According to MS2, fluorite UO$_2$ (remark: in its own antiferromagnetic order) has a net magnetization of 0.00 μB per atom.
According to PBE+D3, tetragonal CeCu2Si2 (space group I4/mmm, tetragonal) has a net magnetization of 0.00 μB per atom.